Computed values

Crystal	Space group	System	Method	Remark	Result	measured
hexagonal CuAgBa2As2	No. 187	-	HSE06 hybrid DFT	-	lowest ω_opt(Γ) (< 0 if imaginary) 67.92 cm^-1	-
monoclinic TaLiNa2SSe3	No. 8	-	SG4	doubtful: it includes the strain energy of another functional's geometry	mixing energy relative to Li3TaSSe3 and Na3TaSSe3 in the R3m structure -4.311 meV atom⁻¹	-
Rh2O3(II)-type diindium trioxide	-	under uniaxial strain of +0.75% in the [010] direction	evGW0@PBEsol	-	theoretical direct gap E_g,dir 1.877 eV	In2O3 (Ia-3): optical gap 3.75 eV (undoped)
rhombohedral Zn3BeSe4	No. 160	-	r2SCAN meta-GGA	-	volume 21.4 Å³/atom	-
Si3Ge3N8	Cc	-	r2SCAN+SOC	-	volume 11.4 Å³/atom	-
MgHfZnGa	Pmmm	+2.25% biaxial strain in the (010) plane	mBEEF	-	average DOS within approximately ±0.2 eV of the Fermi level 0.340 states/eV per atom; ⟨v_F⟩ 6.338 10⁵ m/s; energy difference ΔE with respect to the unstrained lattice 9.646 meV atom⁻¹; average in-plane normal stress (+ tensile, − compressive) 3.508 GPa	-
tetragonal FeRuSc2	No. 123	-	r2SCAN meta-GGA	doubtful	lowest ω_opt(Γ) (< 0 if imaginary) 117.8 cm^-1	-
monoclinic Sr6Te4SSe	No. 12	-	HSE06 hybrid DFT	doubtful	electron band mass 0.37 mₑ	-
monoclinic PbGe2F6	No. 12	-	DFT (PBEsol)	-	theoretical electronic band gap 3.23 eV	-
orthorhombic calcium metastannate	No. 74	-	HSE06 hybrid DFT	-	theoretical direct gap E_g,dir 4.127 eV	-
monoclinic ZnSrTeO5	No. 15	-	DFT (PBEsol)	-	ΔH_f -1.78 eV/atom	-
cubic W6SiAs	No. 200	lattice parameters set to V6SiAs values	HSEsol	-	average DOS within approximately ±0.2 eV of the Fermi level 0.292 states/eV per atom	-
tetragonal cadmium selenogallate	No. 111	-	AM05	-	theoretical direct gap E_g,dir 1.067 eV	CdGa2Se4 (I-4): smallest direct gap 2.5 eV (photoconductivity)
rhombohedral Sr4P2HBr	No. 166	-	HSE06 hybrid DFT	-	electron band mass 0.65 mₑ	-
CaAl2B2O7	R32	-	DFT (PBEsol)	-	theoretical direct gap E_g,dir 4.779 eV	-
triclinic InAsSSe3	No. 1	-	TM	-	theoretical electronic band gap 1.10 eV	-
orthorhombic ordered YSb0.2P0.8	No. 71	-	HSE06 hybrid DFT	-	theoretical electronic band gap 0.00 eV	-
tetragonal InAg3Ba	No. 107	-	PET-MAD-S 1.6 (machine-learned potential)	without LO-TO splitting	ω_max(Γ) 148 cm^-1	-
orthorhombic ordered In0.75Ga0.25Se	No. 63	-	r2SCAN meta-GGA	-	ΔH_f -0.59 eV/atom	-
tetragonal Al3Rh4Ti	No. 139	-	DFT (PBEsol)	-	volume 13.5 Å³/atom	-
tetragonal Ni8Re	No. 139	-	HSEsol	-	volume 10.5 Å³/atom	-
TiSnTe4	P3m1	on the lattice of ZrSnTe4	HSE06+D3(BJ)	-	average DOS within approximately ±0.2 eV of the Fermi level 0.264 states/eV per atom	-
rhombohedral AuNiIrBa	No. 160	-	DFT (PBEsol)	-	volume 22.4 Å³/atom	-
rhombohedral V2TaN3	No. 155	-	optB88-vdW	-	average DOS within approximately ±0.2 eV of the Fermi level 0.118 states/eV per atom	-